Lu2FeGa8 (P4/mmm): theory against experiment

### Lattice constant a
| source | value | notes |
|---|---|---|
| DFT-PBE | 4.188 Å | calculated |
| experiment | 4.195 Å | Ho2CoGa8 type |

### Lattice constant c
| source | value | notes |
|---|---|---|
| DFT-PBE | 11.05 Å | calculated |
| experiment | 11 Å | Ho2CoGa8 type |